At the optB88-vdW on rev-vdW-DF2 geometries level, an ordered monolayer of the thiol C6HF5S (R-SH → RS* + H*, R = pentafluorophenyl, H* on a surface anion) on adsorbate-free AlN(10-10) (Γ = 4.32 molecules nm⁻², 2/cell) (remark: not checked against measurements) shows a per-molecule reaction energy ΔE_r (from the uncoated surface and gaseous reactant, ΔE_r < 0 favorable) of -3.36 eV.
According to r²SCAN+rVV10 on rev-vdW-DF2 geometries, an ordered monolayer of the phosphonic acid C6H2F5O3P (R-PO(OH)2 → RPO3H* + ½ H2, R = pentafluorophenyl) on clean copper (100) surface (Γ = 2.63 molecules nm⁻², 1/cell) (remark: not checked against measurements) has a per-molecule reaction energy ΔE_r (from the uncoated surface and gaseous reactant, ΔE_r < 0 favorable) of -2.23 eV and a work function of the bare surface of 4.66 eV.
At the BEEF-vdW on rev-vdW-DF2 geometries level, an ordered monolayer of the sulfonic acid C6H6O3S (R-SO3H → RSO3* + H*, R = phenyl, H* on a surface anion) on clean rutile GeO2(110) slab (Γ = 4.2 molecules nm⁻², 3/cell) (remark: not checked against measurements; sensitive to the slab's thickness; not every molecule is bonded to the surface; protons moved, so the layer isn't quite the equation's product) shows a per-molecule reaction energy ΔE_r (from the uncoated surface and gaseous reactant, ΔE_r < 0 favorable) of -1.38 eV.
At the r²SCAN+rVV10 on rev-vdW-DF2 geometries level, an ordered monolayer of the thiol C12H26S (R-SH → RS* + ½ H2, R = dodecyl) on adsorbate-free ZrN(100) (Γ = 3.82 molecules nm⁻², 2/cell) (remark: not checked against measurements) shows a per-molecule reaction energy ΔE_r (from the uncoated surface and gaseous reactant, ΔE_r < 0 favorable) of -3.10 eV and a work function of the bare surface of 2.29 eV.
According to optB88-vdW on rev-vdW-DF2 geometries, an ordered monolayer of the phosphonic acid C18H39O3P (R-PO(OH)2 → RPO3H* + H*, R = octadecyl, H* on a surface anion) on bare β-Ga2O3(010) (Γ = 4.37 molecules nm⁻², 3/cell) (remark: not checked against measurements; the uncoated surface has a lower, rebuilt form; protons moved, so the layer isn't quite the equation's product) has a per-molecule reaction energy ΔE_r (from the uncoated surface and gaseous reactant, ΔE_r < 0 favorable) of -5.41 eV.
According to r²SCAN+rVV10 on rev-vdW-DF2 geometries, an ordered monolayer of the phosphonic acid C18H39O3P (R-PO(OH)2 → RPO3H* + ½ H2, R = octadecyl) on bare Pt(111) (4.28 molecules per nm², 2 per cell) (remark: not checked against measurements) has a per-molecule reaction energy ΔE_r (from the uncoated surface and gaseous reactant, ΔE_r < 0 favorable) of -2.38 eV and a work function of the bare surface of 5.84 eV.
According to rev-vdW-DF2, an ordered monolayer of the sulfonic acid C12H26O3S (R-SO3H → RSO3* + ½ H2, R = dodecyl) on bare NiAl(110) (4.33 molecules per nm², 1 per cell) (remark: not checked against measurements) has a per-molecule reaction energy ΔE_r (from the uncoated surface and gaseous reactant, ΔE_r < 0 favorable) of -2.76 eV, a grafting energy per unit area from the vapour onto the ungrafted surface (negative = favourable) of -12.0 eV/nm² and a work function of the bare surface of 4.95 eV.
At the optB88-vdW on rev-vdW-DF2 geometries level, an ordered monolayer of the carboxylic acid C5H10O2 (R-COOH → RCOO* + H*, R = butyl, H* on a surface anion) on bare GaN(10-10) (2.43 molecules per nm², 2 per cell) (remark: not checked against measurements) shows a per-molecule reaction energy ΔE_r (from the uncoated surface and gaseous reactant, ΔE_r < 0 favorable) of -3.96 eV.
At the rev-vdW-DF2 level, an ordered monolayer of the alkyne C14H26 (C-H* + R-C≡CH → C-CH=CHR*, R = dodecyl) on H-terminated (111) face of diamond, one H on every top C atom (Γ = 4.56 molecules nm⁻², 1/cell) (remark: not checked against measurements) shows a per-molecule reaction energy ΔE_r (from the uncoated surface and gaseous reactant, ΔE_r < 0 favorable) of -2.20 eV and a grafting energy per unit area from the vapour onto the ungrafted surface (negative = favourable) of -10.0 eV/nm².
At the rev-vdW-DF2 level, an ordered monolayer of the alcohol C4H10O (R-OH → RO* + H*, R = butyl, H* on a surface anion) on bare tetragonal SrTiO3(001), TiO2-ended (Γ = 3.3 molecules nm⁻², 1/cell) (remark: not checked against measurements) shows a per-molecule reaction energy ΔE_r (from the uncoated surface and gaseous reactant, ΔE_r < 0 favorable) of -1.73 eV and a grafting energy per unit area from the vapour onto the ungrafted surface (negative = favourable) of -5.7 eV/nm².
At the optB88-vdW on rev-vdW-DF2 geometries level, an ordered monolayer of the phosphonic acid C18H39O3P (R-PO(OH)2 → RPO3H* + ½ H2, R = octadecyl) on clean tungsten (110) surface (Γ = 4.04 molecules nm⁻², 2/cell) (remark: not checked against measurements) shows a per-molecule reaction energy ΔE_r (from the uncoated surface and gaseous reactant, ΔE_r < 0 favorable) of -4.88 eV.
At the optB88-vdW on rev-vdW-DF2 geometries level, an ordered monolayer of the phosphonic acid C11H25O4P (R-PO(OH)2 → RPO3H* + ½ H2, R = 11-hydroxyundecyl) on clean tantalum (110) surface (Γ = 5.21 molecules nm⁻², 2/cell) (remark: not checked against measurements) shows a per-molecule reaction energy ΔE_r (from the uncoated surface and gaseous reactant, ΔE_r < 0 favorable) of -4.33 eV.